Calculated properties

Task: estimate the r2SCAN+rVV10 result for the reaction Ru(dmbd)(CO)3 → C9H9O3Ru* + H* (by C-H scission; Ru(dmbd)(CO)3 = tricarbonyl(2,3-dimethylbutadiene)ruthenium) at a full inhibitor layer of butanal (bound by butanal → C4H7O* + ½ H2; 3.8 per nm²) on clean Ru(0001) (1.57 nm² surface unit cell) (remark: an unconfirmed saddle; the inhibitors move aside, over an unknown barrier).
Answer: partial charge of the reacting Ru atom at the transition state from Bader analysis 0.07 e, partial charge of the reacting C atom at the transition state from Bader analysis -0.08 e and partial charge of the reacting H atom at the transition state from Bader analysis -0.20 e